Within optB88-vdW//r2SCAN+rVV10, the reaction O-H* + MoO2Cl2 → O-MoO2Cl* + HCl at a full inhibitor layer of aniline (bound by aniline + NH2* → C6H6N* + NH3; 3.8 per nm²), less one molecule per cell, on aminated m-HfO2(001) (3.8 μ-NH2 and 3.8 μ-OH per nm²) (1.06 nm² supercell) (remark: not checked against measurements; the slab has a lower form) is found to have a reaction energy (from the separated reactants to the separated products) of -0.69 eV.